r2SCAN+rVV10 gives LaOSe in I4_1/acd, #142 a net spin moment of 0.00 Bohr magnetons per atom.

DFT-r2SCAN gives LiCuFe4O8 in R3m, #160 a net spin moment of 0.86 Bohr magnetons per atom.